Ba6Ni5O15 in R32, rhombohedral, temperature: 300; r2SCAN+U; relative weight of four-phonon processes in the scattering of heat-conducting phonons at room temperature (r2SCAN+U Boltzmann transport) 9.0 %; MFP above which phonons contribute half of κ_L at room temperature from the Boltzmann transport equation with r²SCAN+U 29.3 nm
Cu4MgTa3O12 in R3, rhombohedral, temperature: 300; r2SCAN+U; relative weight of four-phonon processes in the scattering of heat-conducting phonons at room temperature (r2SCAN+U Boltzmann transport) 8.6 %; MFP above which phonons contribute half of κ_L at room temperature from the Boltzmann transport equation with r²SCAN+U 46.1 nm
NaCuO2 in Pmmn, orthorhombic, temperature: 300; r2SCAN+U; relative weight of four-phonon processes in the scattering of heat-conducting phonons at room temperature (r2SCAN+U Boltzmann transport) 22.7 %; MFP above which phonons contribute half of κ_L at room temperature from the Boltzmann transport equation with r²SCAN+U 8.1 nm
GeV2O4 in Fd-3m, temperature: 300; r2SCAN+U; relative weight of four-phonon processes in the scattering of heat-conducting phonons at room temperature (r2SCAN+U Boltzmann transport) 2.3 %; MFP above which phonons contribute half of κ_L at room temperature from the Boltzmann transport equation with r²SCAN+U 134.7 nm; Δκ_lat/κ_lat on full isotopic enrichment of every element (r2SCAN+U, 300 K) 2.5 %